First-principles data

a-SiO2 with 4.1 F atoms/nm², etch step (*O)2SiF2 + CF4(g) → (*O)SiF3 + *OCF3 (CF4 breaking the Si-O back bond; once the site has reacted with 1 HF), cleavage of the 1.60 Å bond of the Si initially coordinated by F at 1.56 and 1.57 Å and O at 1.60 and 1.60 Å, cell area 1.45 nm² by RPBE//r2SCAN+rVV10 (remark: not checked against measurements; one patch of a glass that a learned potential made; one site of one small amorphous model; the surface is metastable, as it has a lower form) → adsorption energy before reaction (negative if bound) 0.22 eV, reaction energy (from the separated reactants to the product) 0.50 eV, reaction energy (from the separated reactants to the product, at the best site found) 0.29 eV